O diffusion along the Σ5 (001) twist grain boundary in bcc W / r²SCAN (remark: this method missed its lab check) / excess energy of O on a substitutional site over the most favorable O configuration there: 1.21 eV / interstitial O energy relative to the most stable O site there: 0.00 eV
dissociation of adsorbed CH3OH into adsorbed CH3O and H on CO-precovered Ir(111) (3.9 CO per nm²), supercell area of 1.03 nm² / RPBE//rev-vdW-DF2 / reverse activation energy relative to the separately adsorbed products: 0.44 eV / ΔE_TS relative to the clean surface (gas-phase reference for both): 0.37 eV
bare AlN(10-10) surface, surface N atom (bonded to 3 Al, and to Ga of the adsorbate; 0.1 Å above the adsorbate-free surface's top heavy atom; one of 2 alike) beside reacted GaEt3 (split into C4H10Ga (on Al and N) and C2H5 (on Al)), adsorbed at an areal density of 1.08/nm² / PBEsol ΔSCF on r2SCAN+rVV10 geometries (remark: its lab check passed, but had no case like this; other products may be lower) / N 1s BE (vs. E_vac of the adsorbate-free surface, one-point calibration to experiment): 401.54 eV / N 1s binding energy shift relative to the substrate peak: 0.19 eV
zinc blende GaAs, Sn replacing Ga neighboring the As vacancy, charge +1, spin 1/2, about Cs symmetry, nucleus: As with 4 Ga at 2.44 to 2.48 Å, 2.48 Å from the atom with the most spin, mean of 2 alike / HSE (remark: this charge is never the stable one; the sign means little, as η is near 1) / arsenic-75 quadrupolar coupling constant C_Q: 17.6 MHz / η: 0.92
F⁻(aq) cleavage of Si-O in Si(CF3)(OH)2-OSiH3, a model cluster for a low-k film or a monolayer of silane, extra explicit waters: 3, etchant: 1 M, mechanism: associative / ωB97M-V/C-PCM//B3LYP-D4 (remark: this method missed its lab check) / reactant-complex free energy at 25 °C, referenced to the free reactants: -1.4 kJ mol⁻¹ / G(TS1) − G(separated reactants) for Si–F formation at 25 °C: 10.5 kJ mol⁻¹ / ΔG_IM relative to the sum of the isolated reactants (adduct intermediate, T = 25 °C): -25.9 kJ mol⁻¹ / ΔG(isolated reactants → transition state 2) for cleavage of the Si–O bond at 25 °C: 46.2 kJ mol⁻¹ / ΔG_PC relative to isolated reactants (T = 25 °C): -13.9 kJ mol⁻¹
splitting of the silicon model compound SiH(SiH3)2-SiH3 at the Si-Si bond by HF in water, 1 M etchant, 4 more waters treated explicitly, direct channel with no intermediate adduct, distinct from the lowest-lying path found / r2SCAN-D4/SMD//B3LYP-D4 (remark: this method missed its lab check) / largest free energy barrier at 25 °C measured from the reactants or any preceding minimum: 124.2 kJ mol⁻¹
amorphous InGaZnO_x (In/Ga/Zn molar ratio 3/2/1), In atom (bonded to 5 O; 3.14 Å from the defect) at interstitial H (charge +1; as a hydroxyl; nearest metals Ga at 2.5 Å, In at 2.7 Å, Zn at 2.8 Å, Ga at 3.1 Å and In at 3.1 Å) / HSE06 on r2SCAN geometries (remark: such values missed their lab check, which had only other elements; a learned potential made the glass; includes a lasting rearrangement of the glass) / ¹¹⁵In NMR quadrupolar coupling parameter C_Q: 279 MHz
elementary step SiH2Cl2* → SiHCl2* + H* on the Cl-precovered (8.8 per nm²) Si-terminated RhSi(011) surface of MnP type, axes b < a < c, supercell area of 1.58 nm² / optB88-vdW//rev-vdW-DF2 (remark: the same calculation in rev-vdW-DF2 missed its lab check on clean surfaces' barriers; it binds differently on the clean surface) / ΔE_TS relative to the clean surface (gas-phase reference for both): 1.00 eV
the gas-phase dissociative electron attachment e⁻ + LaEt2(NH2) → LaEt2 + NH2⁻ / CCSD(T)//ωB97X-D3(BJ) (remark: not checked against measurements) / E_th (thermochemical, 0 K): 3.34 eV
Si dangling bond (Ge, O, Si back bonds) near the interface in HfO2/SiO2/Si0.5Ge0.5(001) strained to match Si, 0.4 Å into the Si0.5Ge0.5 from interface 4, the lower (001) face of Si0.5Ge0.5 against SiO2, total charge 0, reaction: Si-H + H′2 → Si-H′ + HH′ / r2SCAN+rVV10 (remark: one path at one site in one model; the same calculation in HSE06 missed its lab check) / E_rel of the initial state (ref. charge-neutral passivated site alone and free H2): -0.27 eV / TS energy vs. isolated neutral passivated site + H2(g): 2.05 eV
cubic SrTiO3, Nb replacing Sr, at the chemical-potential limit giving the lowest formation energy, Δμ(Nb) = -0.19 eV, Δμ(Sr) = -2.83 eV (elemental references) / r2SCAN with HSE06 band edges (remark: not checked against measurements) / defect formation energy ΔH_D,q (q = +3, E_F = E_V): -7.55 eV / defect formation energy ΔH_D,q (q = +2, E_F = E_V): -4.62 eV / midgap formation energy: -2.55 eV
one P atom on free-standing monolayer h-BN with a four-atom hole (one N and its three neighbours) / HSE06-D3(BJ) on r2SCAN+rVV10 geometries (remark: barely checked against measurements; bonds of the sheet break open) / energy of the deepest site relative to adsorption on the pristine sheet: -8.42 eV
layered hexagonal (held flat) BeO with Zn on 25% of the cation sites, stress-free, one quasi-random Be36Zn12O48 cell / HSE06 on r2SCAN+rVV10 geometries (remark: not checked against measurements) / highest occupied level relative to that of the wurtzite phase, aligned at the anions: 0.20 eV / ΔE_c relative to wurtzite (anion-aligned): -0.41 eV
gas-phase dissociative electron attachment e⁻ + W(CO)4(NCMe) → W(CO)4⁻ + MeCN, NCMe: acetonitrile / PBE0-D3(BJ)//ωB97X-D3(BJ) (remark: not checked against measurements) / E_th (thermochemical, 0 K): -0.35 eV
tantalum carbide Ta2C (P-3m1), vacancy-mediated Cd diffusion, occupying the Ta lattice site, associated with a missing Ta atom / optB86b-vdW on r2SCAN geometries (remark: not checked against measurements) / E_b(solute–vacancy), with E_b > 0 for attraction: 1.13 eV
OOH adsorbed on Rh(111) precovered with 11.9 O per nm², 1.01 nm² cell / RPBE//rev-vdW-DF2 (remark: the same calculation in rev-vdW-DF2 missed its lab check on clean surfaces; the layer rearranges into a higher form than its reference, and a lower one may exist; an adsorbed state may be short-lived) / energy of formation from H2O(g) and H2(g): 4.60 eV